formula & symmetry & case & experiment & functional & remark & ε(0) \\
\hline
rhombohedral BaTiO3 & R3m & - & static permittivity = 500 (trigonal, 173 to 203 K, approximate, below 1e8 Hz) & DFT (LDA) & doubtful & 75.4 \\
ordered Al$_{0.5}$Ga$_{0.5}$As & P-4m2 & (001) plane strained biaxially by -1.6% & - & DFT (PBEsol) & doubtful & 13.4 \\
ordered MoSe$_{1.5}$Te$_{0.5}$ & P3m1 & +2.4% biaxial strain in (0001), no Poisson relaxation & - & PBE+D3(BJ) & doubtful & 16.3 \\
MoWSSe$_3$ & Cm & +5.4% shear, axes [010] and [100] & - & PBE+D3(BJ) & - & 13.9 \\
Al$_2$YLuO$_6$ & Imm2 & - & - & DFT (PBEsol) & - & 29.8 \\
MgS & P6$_3$mc & - & MgS (rock salt, Fm-3m): static permittivity = 11 & r2SCAN+D3(BJ)-ATM & - & 6.2 \\
AlNaH$_4$ & I4$_1$/a & (001) plane strained biaxially by -1.5% & - & DFT (PBE) & - & 9.4 \\
AlLiO$_2$ & R3m & - & - & DFT (PBE) & - & 10.4 \\